Relaxed structures from a DFT study of Ge on In's site at the In core of the 30° Shockley partial in InP (F-43m)

They can include metastable forms and reference structures, such as a clean host or a free molecule. Learned potentials proposed many of the starting structures, and made any amorphous part.

The defect in the dipole's cell (GeIn287P288, charge +3), relaxed in r2SCAN:
576
Lattice="22.3452 -20.4671 0.9988 21.172 20.4671 -0.9253 0 0 16.707" pbc="T T T"
P 13.006 9.786 -0.403
P 27.514 9.782 -0.251
In 15.431 10.634 -0.281
In 29.911 10.639 -0.334
P 15.457 13.207 -0.266
In 17.966 3.839 -0.15
P 17.893 6.391 -0.224
P 25.141 6.378 -0.186
In 20.31 7.229 -0.187
In 27.538 7.235 -0.247
P 20.283 9.785 -0.206
In 22.695 10.63 -0.2
P 22.698 13.186 -0.164
In 17.888 14.041 -0.179
In 25.104 14.036 -0.198
P 22.811 2.968 -0.099
In 25.204 3.828 -0.124
P 17.953 16.606 -0.088
P 25.127 16.59 -0.117
In 20.385 17.469 -0.064
In 15.86 0.442 0.038
In 22.951 0.417 0.042
P 13.523 -0.481 0.142
In 20.707 -2.981 0.176
In 28.013 -2.993 0.247
In 13.55 -3.034 0.293
P 30.528 -7.232 0.396
P 32.976 -3.749 0.374
In 11.178 -6.565 0.483
In 32.945 -6.352 0.486
P 11.228 -4.052 0.494
P 8.741 -7.29 0.623
In 6.347 -3.01 0.738
In 35.423 -3.023 0.815
P 6.385 -0.447 0.872
In 4.052 0.466 0.992
P 42.914 -0.435 1.091
P 35.718 -0.46 1.208
In 40.522 0.433 1.151
P 4.404 2.999 1.243
In 6.859 3.827 1.305
P 6.92 6.385 1.421
In 35.993 3.952 1.486
P 35.984 6.476 1.547
P 9.972 -0.639 1.632
In 33.563 0.671 1.628
In 9.359 7.195 1.619
P 11.892 2.919 1.719
P 33.577 3.15 1.708
In 31.16 7.26 1.698
P 31.145 9.804 1.728
In 11.792 10.654 1.667
In 14.302 3.823 1.847
P 14.244 6.382 1.766
P 28.767 6.397 1.833
P 16.649 9.794 1.82
In 26.308 10.632 1.844
In 28.795 3.854 1.885
P 21.523 6.379 1.909
In 16.665 7.232 1.852
In 23.929 7.229 1.901
P 23.903 9.782 1.886
In 19.071 10.633 1.88
P 19.087 13.194 1.912
P 26.305 13.184 1.876
In 21.505 14.044 1.932
P 19.184 2.978 1.959
P 26.426 2.967 1.966
In 21.592 3.826 1.977
P 21.559 16.603 2.021
In 23.974 17.468 1.996
P 24.214 -0.439 2.121
P 31.395 -0.438 2.099
In 12.243 0.408 2.144
In 19.352 0.429 2.141
In 26.612 0.42 2.089
In 21.945 -16.614 2.243
P 16.953 -0.426 2.188
P 19.525 -17.48 2.287
P 22.006 -14.058 2.331
In 24.427 -13.209 2.339
In 22.004 -6.386 2.341
P 21.941 -3.831 2.267
In 17.105 -2.978 2.3
In 24.352 -2.992 2.278
In 17.227 -13.165 2.39
P 17.21 -10.622 2.422
P 24.448 -10.649 2.372
In 19.623 -9.78 2.373
In 26.87 -9.809 2.42
P 19.592 -7.228 2.357
P 26.864 -7.244 2.39
In 14.756 -6.401 2.445
P 14.712 -3.847 2.408
P 29.255 -3.833 2.37
In 31.681 -3.003 2.426
In 29.285 -6.407 2.468
In 9.963 -3.103 2.477
P 31.724 -10.692 2.564
In 12.379 -9.814 2.562
P 12.36 -7.27 2.606
P 34.159 -7.228 2.603
In 7.535 -6.439 2.718
In 36.595 -6.422 2.824
P 7.559 -3.889 2.776
In 7.818 0.425 2.803
P 36.647 -3.847 2.912
In 39.095 -3.014 3.006
P 2.95 -0.439 3.095
P 39.297 -0.45 3.229
In 0.562 0.436 3.151
In 36.953 0.485 3.317
P 8.133 2.924 3.377
P 37.107 3.024 3.561
In 10.592 3.718 3.747
P 10.583 6.304 3.73
In 34.787 7.286 3.661
In 32.322 3.958 3.812
P 32.369 6.477 3.797
In 12.999 7.204 3.837
P 13.004 9.782 3.775
In 29.932 10.647 3.827
In 27.549 7.246 3.926
P 27.528 9.794 3.921
In 15.428 10.63 3.902
P 15.452 13.201 3.926
P 15.527 2.97 3.972
P 29.994 3.002 3.987
In 17.951 3.821 4.031
In 25.21 3.829 4.048
P 17.886 6.379 3.953
P 25.154 6.38 3.985
In 20.303 7.225 3.991
P 20.284 9.784 3.969
In 22.697 10.635 3.977
P 22.712 13.195 4.01
In 17.88 14.037 4.003
In 25.123 14.053 3.977
P 22.818 2.97 4.071
P 17.935 16.602 4.098
P 25.186 16.613 4.057
In 20.363 17.461 4.118
P 27.785 -0.457 4.219
P 20.599 -0.435 4.212
In 15.664 0.425 4.239
In 22.991 0.421 4.197
In 30.132 0.468 4.162
P 23.124 -17.476 4.33
In 25.551 -16.616 4.338
In 20.725 -2.986 4.349
In 18.358 -16.597 4.388
P 25.625 -14.06 4.432
In 20.813 -13.194 4.426
P 23.213 -7.238 4.438
In 18.383 -6.388 4.448
P 18.324 -3.836 4.381
P 25.576 -3.844 4.387
In 27.992 -3.012 4.433
P 13.225 -0.436 4.369
P 18.397 -14.046 4.469
In 28.052 -13.22 4.501
P 28.086 -10.655 4.52
P 20.818 -10.639 4.461
In 16.009 -9.788 4.523
In 23.235 -9.796 4.457
P 15.979 -7.242 4.517
In 25.631 -6.406 4.467
In 13.478 -2.986 4.474
P 13.605 -10.649 4.619
In 30.513 -9.82 4.634
P 30.523 -7.24 4.577
P 32.97 -3.771 4.573
In 11.116 -6.358 4.668
In 32.944 -6.37 4.672
P 11.06 -3.77 4.686
P 8.739 -7.27 4.793
In 6.433 -3.003 4.906
In 35.417 -3.014 5.001
P 6.722 -0.442 4.995
In 4.276 0.424 5.133
P 42.847 -0.444 5.282
P 35.696 -0.444 5.38
In 40.467 0.437 5.355
P 4.44 2.977 5.409
In 6.882 3.808 5.462
P 6.93 6.372 5.585
In 35.983 3.94 5.68
P 35.98 6.468 5.742
In 9.362 7.192 5.788
In 11.793 10.651 5.846
In 33.534 0.676 5.868
P 11.842 2.884 5.926
P 33.561 3.158 5.896
P 14.23 6.358 5.947
In 31.143 7.291 5.902
P 31.138 9.827 5.91
In 14.274 3.792 6.036
P 28.758 6.405 6.014
In 16.655 7.216 6.03
P 16.646 9.781 5.998
In 26.308 10.625 6.017
P 19.192 2.976 6.131
P 26.41 2.966 6.147
In 28.777 3.862 6.075
P 21.528 6.377 6.082
In 23.934 7.224 6.074
P 23.904 9.777 6.06
In 19.069 10.626 6.055
P 19.091 13.188 6.085
P 26.3 13.175 6.056
In 21.508 14.042 6.103
In 21.6 3.823 6.151
P 21.567 16.603 6.186
In 23.981 17.476 6.154
P 16.977 -0.434 6.284
P 24.168 -0.447 6.312
P 31.367 -0.449 6.281
In 19.372 0.427 6.274
In 26.551 0.417 6.29
In 21.931 -16.612 6.425
P 19.51 -17.478 6.47
P 21.999 -14.057 6.51
In 24.418 -13.203 6.518
P 24.443 -10.646 6.549
P 19.585 -7.232 6.543
In 21.996 -6.393 6.523
P 14.714 -3.854 6.534
P 21.93 -3.838 6.453
In 17.106 -2.985 6.456
In 24.338 -2.999 6.459
In 17.223 -13.17 6.572
P 17.206 -10.625 6.609
In 19.619 -9.784 6.555
In 26.866 -9.811 6.6
P 26.858 -7.248 6.569
In 14.762 -6.405 6.603
In 29.279 -6.413 6.648
P 29.242 -3.841 6.552
In 31.666 -3.012 6.617
In 12.105 0.4 6.565
P 31.726 -10.697 6.74
In 12.378 -9.814 6.7
P 12.363 -7.272 6.696
P 34.159 -7.234 6.788
In 7.532 -6.459 6.902
In 9.928 -3.104 6.916
In 36.587 -6.407 7.009
P 7.53 -3.912 6.994
P 36.628 -3.829 7.109
In 39.079 -3.008 7.191
P 2.979 -0.428 7.187
In 7.677 0.441 7.227
In 0.584 0.435 7.273
P 39.241 -0.444 7.432
In 36.875 0.476 7.564
P 8.089 2.96 7.579
P 9.931 -0.631 7.739
P 37.093 3.016 7.754
In 34.77 7.309 7.845
In 10.561 3.737 7.943
P 10.574 6.317 7.909
In 32.322 3.943 8.018
P 32.361 6.472 7.978
In 12.996 7.206 8.014
P 13.006 9.782 7.952
In 29.913 10.636 8.014
P 15.558 2.974 8.146
P 17.895 6.389 8.128
In 27.539 7.235 8.112
P 20.285 9.783 8.145
P 27.515 9.782 8.101
In 15.43 10.633 8.077
P 15.458 13.205 8.098
P 29.983 3.004 8.161
In 17.969 3.836 8.203
In 25.204 3.823 8.236
P 25.143 6.374 8.166
In 20.312 7.227 8.166
In 22.698 10.628 8.152
P 22.7 13.184 8.187
In 17.889 14.038 8.175
In 25.106 14.034 8.153
P 25.129 16.588 8.234
In 30.111 0.469 8.329
P 22.809 2.965 8.254
P 17.954 16.602 8.263
In 20.385 17.468 8.289
P 27.761 -0.456 8.386
P 20.548 -0.431 8.4
In 15.864 0.441 8.391
In 22.951 0.414 8.39
P 23.134 -17.479 8.496
In 25.562 -16.62 8.496
In 20.706 -2.983 8.529
P 13.525 -0.48 8.495
In 18.342 -16.605 8.574
P 18.394 -14.053 8.649
P 25.628 -14.063 8.599
In 20.808 -13.2 8.607
P 20.818 -10.646 8.638
In 23.233 -9.801 8.637
P 23.212 -7.244 8.616
In 18.369 -6.383 8.629
In 25.627 -6.409 8.645
P 18.3 -3.829 8.561
P 25.566 -3.849 8.564
In 13.552 -3.034 8.647
In 27.976 -3.007 8.611
In 28.059 -13.234 8.669
P 28.087 -10.666 8.695
In 15.992 -9.781 8.703
P 15.959 -7.23 8.699
P 13.578 -10.615 8.799
In 30.513 -9.826 8.811
P 30.521 -7.247 8.754
In 11.179 -6.565 8.837
P 11.229 -4.052 8.848
P 32.967 -3.772 8.754
In 32.94 -6.366 8.851
P 8.743 -7.292 8.972
In 6.348 -3.013 9.088
In 35.402 -2.955 9.198
P 6.387 -0.45 9.222
In 4.054 0.464 9.341
P 42.908 -0.436 9.443
In 40.512 0.427 9.509
P 35.567 -0.396 9.619
P 4.406 2.998 9.596
In 6.86 3.827 9.659
P 6.92 6.384 9.776
In 35.945 3.92 9.867
P 35.976 6.454 9.909
P 9.973 -0.639 9.983
In 9.359 7.193 9.974
In 11.795 10.651 10.023
P 11.893 2.918 10.072
P 33.537 3.139 10.083
P 14.245 6.38 10.12
In 31.141 7.293 10.079
P 31.137 9.83 10.092
In 14.303 3.822 10.2
P 28.76 6.399 10.195
In 16.667 7.228 10.205
P 16.652 9.789 10.173
P 23.904 9.78 10.239
In 19.074 10.63 10.232
In 26.309 10.632 10.198
P 26.306 13.184 10.229
P 19.186 2.976 10.314
P 26.42 2.968 10.33
In 21.594 3.823 10.334
In 28.795 3.852 10.268
P 21.525 6.377 10.263
In 23.932 7.226 10.255
P 19.092 13.191 10.263
In 21.509 14.042 10.283
In 23.978 17.467 10.347
P 31.26 -0.471 10.417
P 21.564 16.601 10.37
P 16.956 -0.425 10.543
P 24.18 -0.445 10.487
In 12.244 0.407 10.497
In 19.357 0.428 10.496
In 26.567 0.419 10.471
P 19.524 -17.486 10.639
In 21.941 -16.618 10.595
P 21.93 -3.837 10.624
In 24.339 -2.997 10.637
In 33.467 0.678 10.639
P 22.003 -14.063 10.686
In 17.215 -13.175 10.746
In 24.423 -13.214 10.693
P 24.442 -10.655 10.727
In 19.617 -9.786 10.728
P 26.851 -7.256 10.745
P 19.586 -7.234 10.712
In 21.997 -6.392 10.697
P 29.219 -3.855 10.725
In 17.107 -2.978 10.655
P 17.206 -10.63 10.777
In 26.863 -9.819 10.774
In 14.756 -6.398 10.801
In 29.269 -6.421 10.821
P 14.713 -3.845 10.762
In 9.963 -3.103 10.829
In 31.63 -2.996 10.768
P 31.726 -10.694 10.921
In 12.377 -9.808 10.922
P 12.36 -7.264 10.963
P 34.165 -7.233 10.961
In 7.536 -6.44 11.069
P 7.56 -3.89 11.128
In 36.592 -6.402 11.179
In 7.818 0.425 11.154
P 36.647 -3.824 11.27
In 39.104 -3.018 11.36
P 2.957 -0.44 11.445
In 0.571 0.436 11.497
P 39.313 -0.461 11.594
In 36.944 0.406 11.683
P 8.133 2.924 11.731
P 37.118 2.97 11.9
In 34.781 7.286 12.013
In 10.592 3.718 12.1
P 10.584 6.303 12.084
P 13.007 9.78 12.13
In 32.358 3.991 12.183
P 32.358 6.505 12.168
In 13.001 7.203 12.191
In 29.925 10.659 12.192
P 15.528 2.97 12.326
P 30.025 2.987 12.337
P 17.887 6.377 12.307
P 25.151 6.381 12.344
In 20.304 7.224 12.344
In 27.546 7.249 12.285
P 20.285 9.783 12.323
P 27.525 9.798 12.279
In 15.43 10.629 12.252
In 22.698 10.635 12.33
P 15.458 13.199 12.268
In 25.124 14.053 12.331
P 22.817 2.97 12.432
In 17.952 3.819 12.385
In 25.209 3.829 12.41
P 22.713 13.194 12.363
In 17.887 14.033 12.355
P 17.947 16.595 12.447
P 25.186 16.614 12.41
In 30.12 0.427 12.52
In 20.372 17.459 12.468
P 27.759 -0.452 12.593
P 20.594 -0.435 12.575
In 15.665 0.425 12.593
In 22.985 0.421 12.57
P 23.128 -17.476 12.681
In 18.347 -16.609 12.737
In 25.554 -16.615 12.69
P 18.323 -3.838 12.737
P 25.57 -3.846 12.744
In 20.723 -2.987 12.708
P 13.225 -0.435 12.723
P 18.394 -14.056 12.82
P 25.627 -14.058 12.786
In 20.808 -13.199 12.78
P 20.816 -10.644 12.815
In 23.232 -9.798 12.812
P 23.212 -7.241 12.793
In 18.383 -6.39 12.804
In 25.629 -6.405 12.823
In 13.478 -2.984 12.829
In 27.982 -3.001 12.79
In 28.054 -13.217 12.856
P 28.089 -10.652 12.873
In 16.008 -9.79 12.877
P 15.979 -7.243 12.872
P 30.529 -7.233 12.926
P 32.977 -3.758 12.893
P 13.607 -10.649 12.975
In 30.516 -9.814 12.988
In 11.115 -6.353 13.024
In 32.948 -6.355 13.018
P 11.059 -3.766 13.041
P 8.736 -7.26 13.152
In 6.433 -3.003 13.259
In 35.406 -2.953 13.343
P 6.724 -0.443 13.348
Ge 33.556 0.701 13.428
In 4.279 0.425 13.485
P 42.872 -0.447 13.631
In 40.501 0.44 13.697
P 35.625 -0.37 13.801
P 4.441 2.979 13.762
In 6.883 3.81 13.816
P 6.932 6.374 13.938
In 35.972 3.884 13.995
P 35.968 6.422 14.083
In 9.364 7.196 14.142
P 33.59 2.956 14.183
In 11.795 10.658 14.197
P 11.841 2.884 14.28
P 14.23 6.357 14.302
In 31.136 7.302 14.264
P 16.647 9.781 14.349
P 31.135 9.836 14.272
In 14.273 3.791 14.389
In 28.798 3.852 14.402
P 21.525 6.379 14.438
P 28.758 6.4 14.369
In 16.655 7.216 14.382
In 23.931 7.227 14.429
P 23.901 9.78 14.416
In 19.07 10.625 14.409
In 26.306 10.628 14.374
P 19.092 13.187 14.441
P 26.298 13.178 14.412
P 31.64 -0.306 14.525
P 19.19 2.977 14.487
P 26.422 2.971 14.506
In 21.596 3.825 14.507
In 21.51 14.042 14.457
P 21.568 16.603 14.541
In 23.982 17.476 14.508
P 16.974 -0.435 14.64
In 19.367 0.428 14.633
P 24.181 -0.443 14.683
In 26.566 0.423 14.666
P 19.521 -17.474 14.816
In 21.938 -16.607 14.775
P 21.933 -3.837 14.81
In 17.105 -2.985 14.811
In 24.342 -2.996 14.817
P 22.007 -14.051 14.861
In 17.209 -13.19 14.92
In 24.425 -13.193 14.871
P 24.454 -10.634 14.902
In 19.614 -9.791 14.908
P 19.585 -7.236 14.897
P 26.883 -7.222 14.92
In 21.997 -6.393 14.878
P 14.713 -3.854 14.888
P 29.297 -3.783 14.892
In 31.723 -2.899 14.919
In 12.104 0.4 14.918
P 17.202 -10.641 14.961
In 26.878 -9.791 14.953
In 14.762 -6.405 14.957
In 29.307 -6.369 14.993
P 31.729 -10.691 15.093
In 12.377 -9.812 15.052
P 12.363 -7.271 15.05
P 34.163 -7.225 15.134
In 7.528 -6.454 15.261
In 36.595 -6.403 15.343
In 9.927 -3.102 15.27
P 7.528 -3.908 15.35
P 36.647 -3.823 15.422
In 39.099 -3.002 15.536
P 2.986 -0.428 15.542
In 0.592 0.437 15.628
In 7.676 0.442 15.582
P 39.281 -0.441 15.766
In 36.926 0.494 15.86
P 8.088 2.961 15.933
P 9.929 -0.63 16.095
P 37.113 3.027 16.089
In 34.776 7.301 16.177
In 10.56 3.738 16.297
In 32.372 3.877 16.283
P 10.575 6.319 16.262
P 32.384 6.419 16.301
In 12.996 7.209 16.367
P 15.556 2.975 16.5
P 30.013 3.007 16.501
In 30.251 0.479 16.614
P 27.874 -0.437 16.724
P 23.136 -17.475 16.85
In 25.564 -16.616 16.85
P 20.55 -0.429 16.757
In 18.36 -16.596 16.919
P 18.301 -3.829 16.915
P 25.596 -3.832 16.915
P 25.632 -14.058 16.951
P 18.4 -14.046 16.998
In 20.815 -13.193 16.957
In 28.062 -13.227 17.021
P 28.092 -10.658 17.047
P 20.825 -10.638 16.991
In 23.241 -9.792 16.989
P 23.226 -7.234 16.968
In 18.369 -6.384 16.981
In 25.643 -6.394 16.996
P 13.58 -10.623 17.146
In 15.993 -9.784 17.052
P 15.96 -7.233 17.051
In 30.517 -9.815 17.161
